Calculated properties

We ran ωB97M-V//ωB97X-D3(BJ) on the product complex of the gas-phase abstraction Ru(C6H6)(chd) + F → Ru(cyclo[CH2CHCHCHCHCH])(C6H6) + HF (doublet; chd: 1,3-cyclohexadiene) (remark: not checked against measurements) and found that its ΔH_298 with respect to the isolated reactants is -238.2 kJ mol⁻¹. We ran ωB97M-V//ωB97X-D3(BJ) on the reactant complex of the gas-phase oxidative addition IrCp + HCl → IrHCpCl (triplet spin state) (remark: not checked against measurements; strong spin-orbit coupling is left out) and found that its ΔH_298 with respect to the isolated reactants is -86.6 kJ mol⁻¹. We ran r²SCAN-D4//ωB97X-D3(BJ) on the encounter complex in the gas-phase protolytic reaction of InF3 with CH3CH2OH yielding In(CH3CH2O)F2 and HF (in the singlet electronic state) (remark: not checked against measurements) and found that its ΔH_298 with respect to the isolated reactants is -116.8 kJ mol⁻¹. We ran PW6B95-D3(BJ)//ωB97X-D3(BJ) on the reactant complex of the gas-phase abstraction Co(Me-amd)2 + OH → Co(CH3NC(CH2)NCH3)(Me-amd) + H2O (quintet; Me-amd: N,N'-dimethylacetamidinate) (remark: not checked against measurements) and found that its ΔH_298 with respect to the isolated reactants is -165.2 kJ mol⁻¹. We ran PW6B95-D3(BJ)//ωB97X-D3(BJ) on the reactant complex of the gas-phase oxidative addition Ru(PF3)4 + CH4 → RuH(CH3)(PF3)4 (singlet) (remark: not checked against measurements) and found that its ΔH_298 with respect to the isolated reactants is -24.1 kJ mol⁻¹. We ran r²SCAN-D4//ωB97X-D3(BJ) on the product complex of the gas-phase protolysis TaH3Cp2 + N2H4 → TaH3(NH2NH)Cp + CpH (singlet) (remark: not checked against measurements) and found that its ΔH_298 with respect to the isolated reactants is 59.5 kJ mol⁻¹. We ran PBE0-D3(BJ)//ωB97X-D3(BJ) on the reactant complex of the gas-phase ligand exchange Ta((CH3)3CN)(N(CH3)2)3 + AlH(CH3)2 → TaH((CH3)3CN)(N(CH3)2)2 + Al(N(CH3)2)(CH3)2 (singlet) (remark: not checked against measurements) and found that its ΔH_298 with respect to the isolated reactants is -162.4 kJ mol⁻¹. We ran PBE0-D3(BJ)//ωB97X-D3(BJ) on the encounter complex in the gas-phase protolytic reaction of W(CH3)6 with N2H4 yielding W(NH2NH)(CH3)5 and CH4 (in the singlet electronic state) (remark: not checked against measurements) and found that its ΔH_298 with respect to the isolated reactants is -40.1 kJ mol⁻¹. We ran ωB97M-V//ωB97X-D3(BJ) on the reactant complex of the gas-phase reaction HfCl4 + Si(OH)3(Si(OH)3) → Hf(Si(OH)3)Cl3 + SiCl(OH)3 (singlet; second reactant: a molecular model of an oxygen vacancy, which is an Si-Si bond; surface modeled: silica) (remark: not checked against measurements) and found that its ΔH_298 with respect to the isolated reactants is -138.9 kJ mol⁻¹. We ran PW6B95-D3(BJ)//ωB97X-D3(BJ) on the reactant complex of the gas-phase protolysis SiF(OCH3)3 + HF → SiF2(OCH3)2 + CH3OH (singlet) (remark: not checked against measurements) and found that its ΔH_298 with respect to the isolated reactants is -31.8 kJ mol⁻¹. When the initial complex of CuI with SiH2Cl2 on the gas-phase ligand-exchange pathway to CuH + SiHCl2I (in the singlet electronic state) is calculated with PW6B95-D3(BJ)//ωB97X-D3(BJ) (remark: not checked against measurements), the ΔH_298 with respect to the isolated reactants is -73.1 kJ mol⁻¹. When the reactant complex of the gas-phase protolysis Ni(tmeda)Cl2 + HN(CH3)2 → Ni(N(CH3)2)(tmeda)Cl + HCl (triplet; tmeda: tetramethylethylenediamine) is calculated with PBE0-D3(BJ)//ωB97X-D3(BJ) (ωB97X-V for some structures) (remark: not checked against measurements), the ΔH_298 with respect to the isolated reactants is -73.4 kJ mol⁻¹. When the pre-reactive complex of the abstraction Ta(CH3O)5 + H → Ta(CH3O)4(HCHO) + H2 in the gas phase (doublet spin state) is calculated with PBE0-D3(BJ)//ωB97X-D3(BJ) (remark: not checked against measurements), the ΔH_298 with respect to the isolated reactants is -1.1 kJ mol⁻¹. We ran r²SCAN-D4//ωB97X-D3(BJ) on the product complex of the gas-phase reaction Hf(N(CH3)2)4 + C6H5OH → Hf(OC6H5)(N(CH3)2)3 + HN(CH3)2 (singlet; second reactant: a molecular model of a phenolic hydroxyl; surface modeled: an oxidised carbon mask, or a resist) (remark: not checked against measurements) and found that its ΔH_298 with respect to the isolated reactants is -151.1 kJ mol⁻¹. We ran ωB97M-V//ωB97X-D3(BJ) on the reactant complex of the gas-phase ligand exchange Ti(N(CH3)2)2Cl2 + BH3 → TiH(N(CH3)2)2Cl + BH2Cl (singlet) (remark: not checked against measurements) and found that its ΔH_298 with respect to the isolated reactants is -32.5 kJ mol⁻¹. We ran PW6B95-D3(BJ)//ωB97X-D3(BJ) on an intermediate of the gas-phase silylation Ir(Me-amd)(CO)2 + Si2H6 → Ir(SiH3)(CO)2 + SiH3N(C(CH3)(NCH3))(CH3) (singlet, whose only reacting bonds are the old Ir-N and the new Ir-Si; Me-amd: N,N'-dimethylacetamidinate) (remark: not checked against measurements) and found that its ΔH_298 with respect to the isolated reactants is -91.0 kJ mol⁻¹. When the product complex of the gas-phase ligand exchange MoH2Cl3 + AlH3 → MoH3Cl2 + AlH2Cl (doublet) is calculated with r²SCAN-D4//ωB97X-D3(BJ) (ωB97X-V for some structures) (remark: not checked against measurements), the ΔH_298 with respect to the isolated reactants is -197.0 kJ mol⁻¹. When an intermediate formed when TiBr4 undergoes gas-phase ligand exchange with TiCl4 to yield TiBr3Cl and TiBrCl3 (in the singlet state, with the new bonds and those yet to be cleaved) is calculated with r²SCAN-D4//ωB97X-D3(BJ) (remark: not checked against measurements), the ΔH_298 with respect to the isolated reactants is 30.0 kJ mol⁻¹. We ran r²SCAN-D4//ωB97X-D3(BJ) on the TiH2I2···SiH3I product complex formed by gas-phase ligand exchange between TiHI3 and SiH4 (in the singlet electronic state) (remark: not checked against measurements) and found that its ΔH_298 with respect to the isolated reactants is 90.6 kJ mol⁻¹. We ran PW6B95-D3(BJ)//ωB97X-D3(BJ) on the reactant complex of the gas-phase abstraction Pt(CH3)3Cp + CH3 → Pt(CH2)(CH3)2Cp + CH4 (doublet spin state) (remark: not checked against measurements) and found that its ΔH_298 with respect to the isolated reactants is -3.9 kJ mol⁻¹. When the encounter complex in the gas-phase protolytic reaction of Mo(OH)3Cl2 with H2O yielding Mo(OH)4Cl and HCl (doublet spin state) is calculated with ωB97M-V//ωB97X-D3(BJ) (remark: not checked against measurements), the ΔH_298 with respect to the isolated reactants is -54.1 kJ mol⁻¹. When the product-complex minimum on the gas-phase potential energy surface for the protolysis TaF5 + HBr → TaBrF4 + HF (in the singlet electronic state) is calculated with PW6B95-D3(BJ)//ωB97X-D3(BJ) (remark: not checked against measurements), the ΔH_298 with respect to the isolated reactants is 0.1 kJ mol⁻¹. When the reactant complex of the gas-phase protolysis MoCl3F2 + HF → MoCl2F3 + HCl (doublet) is calculated with r²SCAN-D4//ωB97X-D3(BJ) (remark: not checked against measurements), the ΔH_298 with respect to the isolated reactants is -40.8 kJ mol⁻¹. We ran PBE0-D3(BJ)//ωB97X-D3(BJ) on the BH3···AlH2Br product complex formed by gas-phase ligand exchange between BH2Br and AlH3 (in the singlet electronic state) (remark: not checked against measurements) and found that its ΔH_298 with respect to the isolated reactants is -245.4 kJ mol⁻¹.